Simulation summary

Task: estimate the LDA result for a sheet of GaSbSe3.
Answer: theoretical band gap 0.36 eV

Q: What does LDA give for AsIMg2 (space group R3m, no. 160)?
A: The bulk modulus is 27 GPa.

Q: What does HSE06@PBE give for vacancy-ordered double perovskite cesium tellurium chloride (+2% biaxial strain in the (001) plane, other dimensions held)?
A: The theoretical smallest direct gap is 3.698 eV.

Task: estimate the PBEsol result for ordered Ga0.75Al0.25P (space group P3m1, no. 156) (-2% uniaxial strain along [0001]).
Answer: hole mass (harmonic mean over directions) 0.273 m_e, energy relative to the unstrained cell 4.545 meV/atom and uniaxial stress, positive in tension -3.504 GPa

Q: What does PBEsol give for BaMn2Sb2 (space group I4/mmm, no. 139) (+2.4% uniaxial strain along [110]) (remark: not the ground state)?
A: The mean transverse strain is -0.869 %.

Q: What does PBE give for a sheet of GeSe (on the lattice of SnSe)?
A: The ionization energy is 5.29 eV.

Q: What does PBE give for β-sodium bisulfate (+2.4% shear strain between [100] and [010])?
A: The energy relative to the unstrained cell is 0.398 meV/atom and the shear stress is 0.416 GPa.

Task: estimate the MS2 result for GeSiO4 (space group I41md).
Answer: theoretical smallest direct gap 2.979 eV